{"compound": "sapphire (alumina)", "system": "Cu_i–Ca_Al center, charge +2, spin 1, about C1 symmetry, nucleus: O with 1 Cu at 1.92 Å and 4 Al at 1.93 to 2.13 Å, 1.92 Å from the atom with the most spin", "method": "DFT-HSE06", "smallest-magnitude principal value of the ¹⁷O hyperfine tensor [MHz]": -4.10, "principal component of A(¹⁷O) with the second-largest magnitude [MHz]": -4.16, "¹⁷O principal hyperfine coupling constant (largest in magnitude) [MHz]": -47.8, "core-polarization contribution to the ¹⁷O isotropic hyperfine coupling constant [MHz]": 11.4}
{"compound": "monoclinic zirconia", "space_group": "P21/c", "system": "Ni_Zr center, charge +2, spin 1, about C1 symmetry, nucleus: O with 3 Zr at 2.03 to 2.21 Å, 2.79 Å from the atom with the most spin", "method": "DFT-HSE06", "remark": "a lower, rearranged state exists", "smallest-magnitude principal value of the ¹⁷O hyperfine tensor [MHz]": -0.41, "principal component of A(¹⁷O) with the second-largest magnitude [MHz]": -0.99, "¹⁷O principal hyperfine coupling constant (largest in magnitude) [MHz]": -10.9, "core-polarization contribution to the ¹⁷O isotropic hyperfine coupling constant [MHz]": 3.06}